First-principles data

CsCl-type TiRu, P = 3 GPa by DFT-PBE → electronic density of states near the Fermi level (within about 0.2 eV) 0.257 states/eV per atom, mean Fermi speed 7.192 10⁵ m/s
211 MAX phase Nb2CAl by r²SCAN+SOC → electronic density of states near the Fermi level (within about 0.2 eV) 0.372 states/eV per atom
FeCoPt3Ni3 [P-4m2] by DFT (r2SCAN) → electronic density of states near the Fermi level (within about 0.2 eV) 0.705 states/eV per atom, spin polarization P close to the Fermi level -62.31 %, maximum site-projected spin moment 3.299 μB
Mo1 N2 Zr1 [P-6m2, hexagonal] by DFT-PBEsol → electronic density of states near the Fermi level (within about 0.2 eV) 0.274 states/eV per atom
hexagonal tungsten monocarbide [P-6m2, hexagonal], +1.5% (0001) biaxial strain by DFT (r2SCAN) → electronic density of states near the Fermi level (within about 0.2 eV) 0.145 states/eV per atom, elastic strain energy 12.81 meV per atom, half-trace of the in-plane stress tensor (compression negative) 12.87 GPa
C1 Li6 O1 [P-6m2, hexagonal] by DFT-PBE → electronic density of states near the Fermi level (within about 0.2 eV) 0.112 states/eV per atom
dilithium cuprate (Li2CuO2) [C2/c, monoclinic], -1.5% [100] uniaxial strain by DFT (LDA) (remark: doubtful) → electronic density of states near the Fermi level (within about 0.2 eV) 0.572 states/eV per atom, uniaxial stress σ (positive in tension) -1.844 GPa
L21 Co2FeAl by DFT-PBEsol (remark: doubtful) → electronic density of states near the Fermi level (within about 0.2 eV) 0.285 states/eV per atom, spin polarization P close to the Fermi level 50.77 %
TaCr4C5 [R-3m], no spin by DFT-PBE → electronic density of states near the Fermi level (within about 0.2 eV) 0.806 states/eV per atom
Mo1 Te4 Ti1 [P-6m2, hexagonal] by DFT (r2SCAN) → electronic density of states near the Fermi level (within about 0.2 eV) 0.223 states/eV per atom
Ga3 Pd1 Sm1 [I-4m2, tetragonal] by DFT-PBE → electronic density of states near the Fermi level (within about 0.2 eV) 1.909 states/eV per atom, spin polarization P close to the Fermi level 74.36 %, maximum site-projected spin moment 5.424 μB
Si1 V1 Zr1 [P4/nmm, tetragonal], shear strain of +1.5% between the [001] and [100] directions by DFT (r2SCAN) → electronic density of states near the Fermi level (within about 0.2 eV) 0.451 states/eV per atom
Ca1 Pb1 S6 Ti2 [P4/mmm, tetragonal] by rSCAN → electronic density of states near the Fermi level (within about 0.2 eV) 0.227 states/eV per atom
L12 AuCu3 [Pm-3m, cubic], +1.6% (001) biaxial strain by rSCAN → electronic density of states near the Fermi level (within about 0.2 eV) 0.267 states/eV per atom
S3 Se1 Sn1 Ti1 [P3m1, trigonal] by DFT-PBE (remark: doubtful: the smearing may have much effect on the result) → electronic density of states near the Fermi level (within about 0.2 eV) 0.562 states/eV per atom, maximum site-projected spin moment 0.000 μB
caesium (Cs) [Im-3m, cubic], -0.8% [001] uniaxial strain by DFT-PBEsol → electronic density of states near the Fermi level (within about 0.2 eV) 1.281 states/eV per atom, mean Fermi speed 5.321 10⁵ m/s